Na3NdHo2Se6 in C2/m; r²SCAN+rVV10 shifted to the HSE06 gap (remark: 4f levels left out); absorption threshold for vertical transitions at α = 1 μm⁻¹ 3.47 eV; calculated blueshift of the absorption onset from the bandgap 0.88 eV; absorption threshold for vertical transitions at α = 10 μm⁻¹ 3.58 eV; absorption coefficient at 589 nm from direct transitions 0.00 per μm; ideal PCE at 0.5 μm absorber thickness (direct transitions only) 1.2 %
Bi7O5F11 in C2; r²SCAN shifted to the HSE06 gap + SOC; absorption threshold for vertical transitions at α = 1 μm⁻¹ 4.74 eV; calculated blueshift of the absorption onset from the bandgap 0.02 eV; absorption threshold for vertical transitions at α = 10 μm⁻¹ 4.99 eV; absorption coefficient at 589 nm from direct transitions 0.00 per μm; ideal PCE at 0.5 μm absorber thickness (direct transitions only) 0.0 %
MgMnO2 in P21/m; r²SCAN+U shifted to the HSE06 gap; absorption threshold for vertical transitions at α = 1 μm⁻¹ 4.46 eV; calculated blueshift of the absorption onset from the bandgap 0.78 eV; absorption threshold for vertical transitions at α = 10 μm⁻¹ 5.15 eV; absorption coefficient at 589 nm from direct transitions 0.00 per μm; ideal PCE at 0.5 μm absorber thickness (direct transitions only) 0.0 %
CuHgF4 in I4/mcm; r²SCAN shifted to the HSE06 gap; absorption threshold for vertical transitions at α = 1 μm⁻¹ 4.40 eV; calculated blueshift of the absorption onset from the bandgap 0.61 eV; absorption threshold for vertical transitions at α = 10 μm⁻¹ 4.56 eV; absorption coefficient at 589 nm from direct transitions 0.00 per μm; ideal PCE at 0.5 μm absorber thickness (direct transitions only) 0.0 %
Ag3SbI2F6 in C2/m; r²SCAN shifted to the HSE06 gap; absorption threshold for vertical transitions at α = 1 μm⁻¹ 3.86 eV; calculated blueshift of the absorption onset from the bandgap 1.00 eV; absorption threshold for vertical transitions at α = 10 μm⁻¹ 4.34 eV; absorption coefficient at 589 nm from direct transitions 0.00 per μm; ideal PCE at 0.5 μm absorber thickness (direct transitions only) 0.9 %
defect wurtzite C2HN3; r²SCAN shifted to the HSE06 gap; absorption threshold for vertical transitions at α = 1 μm⁻¹ 7.31 eV; calculated blueshift of the absorption onset from the bandgap 1.21 eV; absorption threshold for vertical transitions at α = 10 μm⁻¹ 7.65 eV; absorption coefficient at 589 nm from direct transitions 0.00 per μm; ideal PCE at 0.5 μm absorber thickness (direct transitions only) 0.0 %
Na3La2SmS6 in C2/m; r²SCAN+rVV10 shifted to the HSE06 gap (remark: 4f levels left out); absorption threshold for vertical transitions at α = 1 μm⁻¹ 3.76 eV; calculated blueshift of the absorption onset from the bandgap 0.51 eV; absorption threshold for vertical transitions at α = 10 μm⁻¹ 3.82 eV; absorption coefficient at 589 nm from direct transitions 0.00 per μm; ideal PCE at 0.5 μm absorber thickness (direct transitions only) 0.4 %
Pa2PuO7 in R-3m; r²SCAN shifted to the HSE06 gap; absorption threshold for vertical transitions at α = 1 μm⁻¹ 3.39 eV; calculated blueshift of the absorption onset from the bandgap 0.48 eV; absorption threshold for vertical transitions at α = 10 μm⁻¹ 4.72 eV; absorption coefficient at 589 nm from direct transitions 0.00 per μm; ideal PCE at 0.5 μm absorber thickness (direct transitions only) 1.4 %
BiMgTaO5 in Pbca; r²SCAN shifted to the HSE06 gap; absorption threshold for vertical transitions at α = 1 μm⁻¹ 4.62 eV; calculated blueshift of the absorption onset from the bandgap 0.29 eV; absorption threshold for vertical transitions at α = 10 μm⁻¹ 4.84 eV; absorption coefficient at 589 nm from direct transitions 0.00 per μm; ideal PCE at 0.5 μm absorber thickness (direct transitions only) 0.0 %
AgMgRhF6 in P-31c; r²SCAN shifted to the HSE06 gap; absorption threshold for vertical transitions at α = 1 μm⁻¹ 4.02 eV; calculated blueshift of the absorption onset from the bandgap 0.08 eV; absorption threshold for vertical transitions at α = 10 μm⁻¹ 4.06 eV; absorption coefficient at 589 nm from direct transitions 0.00 per μm; ideal PCE at 0.5 μm absorber thickness (direct transitions only) 0.0 %
Mo2O3(PO4)2 in P21/m; r²SCAN shifted to the HSE06 gap; absorption threshold for vertical transitions at α = 1 μm⁻¹ 3.17 eV; calculated blueshift of the absorption onset from the bandgap 0.04 eV; absorption threshold for vertical transitions at α = 10 μm⁻¹ 3.81 eV; absorption coefficient at 589 nm from direct transitions 0.00 per μm; ideal PCE at 0.5 μm absorber thickness (direct transitions only) 2.4 %
RbAg(NO3)2 in P21/c; r²SCAN shifted to the HSE06 gap; absorption threshold for vertical transitions at α = 1 μm⁻¹ 4.47 eV; calculated blueshift of the absorption onset from the bandgap 0.14 eV; absorption threshold for vertical transitions at α = 10 μm⁻¹ 4.77 eV; absorption coefficient at 589 nm from direct transitions 0.00 per μm; ideal PCE at 0.5 μm absorber thickness (direct transitions only) 0.0 %
Rb3La2NdO6 in C2/m; r²SCAN shifted to the HSE06 gap (remark: 4f levels left out); absorption threshold for vertical transitions at α = 1 μm⁻¹ 4.89 eV; calculated blueshift of the absorption onset from the bandgap 0.04 eV; absorption threshold for vertical transitions at α = 10 μm⁻¹ 5.43 eV; absorption coefficient at 589 nm from direct transitions 0.00 per μm; ideal PCE at 0.5 μm absorber thickness (direct transitions only) 0.0 %
C17H13NO4Ti in P21; r²SCAN+rVV10 shifted to the HSE06 gap; absorption threshold for vertical transitions at α = 1 μm⁻¹ 3.61 eV; calculated blueshift of the absorption onset from the bandgap 0.00 eV; absorption threshold for vertical transitions at α = 10 μm⁻¹ 3.67 eV; absorption coefficient at 589 nm from direct transitions 0.00 per μm; ideal PCE at 0.5 μm absorber thickness (direct transitions only) 0.9 %
RbKCdF4 in I4mm; r²SCAN shifted to the HSE06 gap; absorption threshold for vertical transitions at α = 1 μm⁻¹ 7.08 eV; calculated blueshift of the absorption onset from the bandgap 1.21 eV; absorption threshold for vertical transitions at α = 10 μm⁻¹ 7.56 eV; absorption coefficient at 589 nm from direct transitions 0.00 per μm; ideal PCE at 0.5 μm absorber thickness (direct transitions only) 0.0 %
EuBiW2O9 in Pnma; r²SCAN shifted to the HSE06 gap; absorption threshold for vertical transitions at α = 1 μm⁻¹ 2.84 eV; calculated blueshift of the absorption onset from the bandgap 0.05 eV; absorption threshold for vertical transitions at α = 10 μm⁻¹ 6.46 eV; absorption coefficient at 589 nm from direct transitions 0.00 per μm; ideal PCE at 0.5 μm absorber thickness (direct transitions only) 5.6 %
barium tellurite in Pnma; r²SCAN shifted to the HSE06 gap; absorption threshold for vertical transitions at α = 1 μm⁻¹ 4.62 eV; calculated blueshift of the absorption onset from the bandgap 0.21 eV; absorption threshold for vertical transitions at α = 10 μm⁻¹ 4.93 eV; absorption coefficient at 589 nm from direct transitions 0.00 per μm; ideal PCE at 0.5 μm absorber thickness (direct transitions only) 0.0 %
La3Si2O8F in C2/c; r²SCAN shifted to the HSE06 gap; absorption threshold for vertical transitions at α = 1 μm⁻¹ 6.81 eV; calculated blueshift of the absorption onset from the bandgap 0.21 eV; absorption threshold for vertical transitions at α = 10 μm⁻¹ 7.12 eV; absorption coefficient at 589 nm from direct transitions 0.00 per μm; ideal PCE at 0.5 μm absorber thickness (direct transitions only) 0.0 %
Cs3Mn2SnBr9 in P-3m1; r²SCAN+U+rVV10 shifted to the HSE06 gap; absorption threshold for vertical transitions at α = 1 μm⁻¹ 3.40 eV; calculated blueshift of the absorption onset from the bandgap 0.45 eV; absorption threshold for vertical transitions at α = 10 μm⁻¹ 3.51 eV; absorption coefficient at 589 nm from direct transitions 0.00 per μm; ideal PCE at 0.5 μm absorber thickness (direct transitions only) 1.4 %
TlCdCoCl5 in C2/c; r²SCAN+U+rVV10 shifted to the HSE06 gap; absorption threshold for vertical transitions at α = 1 μm⁻¹ 4.22 eV; calculated blueshift of the absorption onset from the bandgap 0.17 eV; absorption threshold for vertical transitions at α = 10 μm⁻¹ 5.37 eV; absorption coefficient at 589 nm from direct transitions 0.00 per μm; ideal PCE at 0.5 μm absorber thickness (direct transitions only) 0.0 %
C26H34Ag2N10O6 in P-1; r²SCAN+rVV10 shifted to the HSE06 gap; absorption threshold for vertical transitions at α = 1 μm⁻¹ 4.23 eV; calculated blueshift of the absorption onset from the bandgap 0.23 eV; absorption threshold for vertical transitions at α = 10 μm⁻¹ 4.45 eV; absorption coefficient at 589 nm from direct transitions 0.00 per μm; ideal PCE at 0.5 μm absorber thickness (direct transitions only) 0.0 %
C7H5Cl2O2Re in P21/m; r²SCAN+rVV10 shifted to the HSE06 gap; absorption threshold for vertical transitions at α = 1 μm⁻¹ 3.14 eV; calculated blueshift of the absorption onset from the bandgap 0.29 eV; absorption threshold for vertical transitions at α = 10 μm⁻¹ 4.27 eV; absorption coefficient at 589 nm from direct transitions 0.00 per μm; ideal PCE at 0.5 μm absorber thickness (direct transitions only) 2.2 %
Ba4Sn3O10 in I4/mmm; r²SCAN shifted to the HSE06 gap; absorption threshold for vertical transitions at α = 1 μm⁻¹ 3.49 eV; calculated blueshift of the absorption onset from the bandgap 0.37 eV; absorption threshold for vertical transitions at α = 10 μm⁻¹ 5.39 eV; absorption coefficient at 589 nm from direct transitions 0.00 per μm; ideal PCE at 0.5 μm absorber thickness (direct transitions only) 1.2 %
RbLi2BiI6 in R-3; r²SCAN+rVV10 shifted to the HSE06 gap; absorption threshold for vertical transitions at α = 1 μm⁻¹ 3.82 eV; calculated blueshift of the absorption onset from the bandgap 0.13 eV; absorption threshold for vertical transitions at α = 10 μm⁻¹ 3.83 eV; absorption coefficient at 589 nm from direct transitions 0.00 per μm; ideal PCE at 0.5 μm absorber thickness (direct transitions only) 0.2 %
ThS2Br2 in C2/m; r²SCAN+rVV10 shifted to the HSE06 gap; absorption threshold for vertical transitions at α = 1 μm⁻¹ 3.73 eV; calculated blueshift of the absorption onset from the bandgap 0.66 eV; absorption threshold for vertical transitions at α = 10 μm⁻¹ 4.37 eV; absorption coefficient at 589 nm from direct transitions 0.00 per μm; ideal PCE at 0.5 μm absorber thickness (direct transitions only) 0.9 %
dolomite-type SrSn(BO3)2 in R-3; r²SCAN shifted to the HSE06 gap; absorption threshold for vertical transitions at α = 1 μm⁻¹ 6.30 eV; calculated blueshift of the absorption onset from the bandgap 0.54 eV; absorption threshold for vertical transitions at α = 10 μm⁻¹ 6.85 eV; absorption coefficient at 589 nm from direct transitions 0.00 per μm; ideal PCE at 0.5 μm absorber thickness (direct transitions only) 0.0 %
C18H16Cl2N2O2 in P-1; r²SCAN+rVV10 shifted to the HSE06 gap; absorption threshold for vertical transitions at α = 1 μm⁻¹ 4.97 eV; calculated blueshift of the absorption onset from the bandgap 0.11 eV; absorption threshold for vertical transitions at α = 10 μm⁻¹ 5.03 eV; absorption coefficient at 589 nm from direct transitions 0.00 per μm; ideal PCE at 0.5 μm absorber thickness (direct transitions only) 0.0 %
Rb3Cd2MnCl9 in P-3m1; r²SCAN+U+rVV10 shifted to the HSE06 gap; absorption threshold for vertical transitions at α = 1 μm⁻¹ 4.43 eV; calculated blueshift of the absorption onset from the bandgap 1.29 eV; absorption threshold for vertical transitions at α = 10 μm⁻¹ 5.10 eV; absorption coefficient at 589 nm from direct transitions 0.00 per μm; ideal PCE at 0.5 μm absorber thickness (direct transitions only) 0.1 %
MnVP2O7 in C2; r²SCAN+U shifted to the HSE06 gap; absorption threshold for vertical transitions at α = 1 μm⁻¹ 4.13 eV; calculated blueshift of the absorption onset from the bandgap 0.58 eV; absorption threshold for vertical transitions at α = 10 μm⁻¹ 4.48 eV; absorption coefficient at 589 nm from direct transitions 0.00 per μm; ideal PCE at 0.5 μm absorber thickness (direct transitions only) 0.0 %
Ra2HgO2I2 in C2/m; r²SCAN+rVV10 shifted to the HSE06 gap; absorption threshold for vertical transitions at α = 1 μm⁻¹ 4.37 eV; calculated blueshift of the absorption onset from the bandgap 0.24 eV; absorption threshold for vertical transitions at α = 10 μm⁻¹ 4.85 eV; absorption coefficient at 589 nm from direct transitions 0.00 per μm; ideal PCE at 0.5 μm absorber thickness (direct transitions only) 0.0 %
C8H18N2NiO6 in P21; r²SCAN+rVV10 shifted to the HSE06 gap; absorption threshold for vertical transitions at α = 1 μm⁻¹ 6.15 eV; calculated blueshift of the absorption onset from the bandgap 0.40 eV; absorption threshold for vertical transitions at α = 10 μm⁻¹ 7.38 eV; absorption coefficient at 589 nm from direct transitions 0.00 per μm; ideal PCE at 0.5 μm absorber thickness (direct transitions only) 0.0 %
manganese(II) orthophosphate in P21/c; r²SCAN+U shifted to the HSE06 gap; absorption threshold for vertical transitions at α = 1 μm⁻¹ 5.68 eV; calculated blueshift of the absorption onset from the bandgap 1.06 eV; absorption threshold for vertical transitions at α = 10 μm⁻¹ 6.62 eV; absorption coefficient at 589 nm from direct transitions 0.00 per μm; ideal PCE at 0.5 μm absorber thickness (direct transitions only) 0.0 %